First-principles data

r2SCAN+rVV10//rev-vdW-DF2 predicts that NH3* → NH2* + H* on Mo(110) precovered with 12.5 CO/nm² (1.12 nm² surface supercell) (remark: the same calculation in rev-vdW-DF2 missed its lab check on clean surfaces' barriers; the products may have a lower form, or attract) has a reverse activation energy relative to the separately adsorbed products of 0.94 eV.